DFT results

An ordered monolayer of the alcohol C8H18O (R-OH → RO* + ½ H2, R = octyl) on bare (110)-oriented tantalum surface (grafting density 5.21 molecules/nm², 2 per simulation cell) was studied in rev-vdW-DF2 (remark: this kind of calculation missed its lab check; such changes were mostly too negative), where its work function change upon coating equals -2.62 eV.
Within r2SCAN+rVV10 on rev-vdW-DF2 geometries, an ordered monolayer of the carboxylic acid C5H10O2 (R-COOH → RCOO* + H*, R = butyl, H* on a surface anion) on clean wz-ZnO(10-10) surface (grafting density 3.98 molecules/nm², 2 per simulation cell) (remark: this kind of calculation missed its lab check; such changes were mostly too negative) is found to have a work function shift ΔΦ on coating (vacuum-level step, excluding band bending) of -0.49 eV.
An ordered monolayer of the carboxylic acid C12H22O2 (R-COOH → RCOO* + ½ H2, R = undec-10-enyl) on bare (111)-oriented gold surface (grafting density 5.49 molecules/nm², 2 per simulation cell) was studied in BEEF-vdW on rev-vdW-DF2 geometries (remark: this kind of calculation missed its lab check; such changes were mostly too negative; without the herringbone reconstruction), where its work function change upon coating equals -0.39 eV.
Within BEEF-vdW on rev-vdW-DF2 geometries, an ordered monolayer of the phosphonic acid C6H7O3P (R-PO(OH)2 → RPO3H* + ½ H2, R = phenyl) on bare (111)-oriented platinum surface (grafting density 3.75 molecules/nm², 1 per simulation cell) (remark: this kind of calculation missed its lab check; such changes were mostly too negative) is found to have a work function change upon coating of -1.76 eV.